At the GGA-PBEsol level, WNbMo2 [C2/m] shows a density of 12.25 g/cm³, a mean distance to the nearest neighbour of 2.736 Å, a lattice constant a of 5.499 Å, a lattice constant b of 8.925 Å, a lattice constant c of 2.749 Å and a β of the conventional cell of 109.6 °.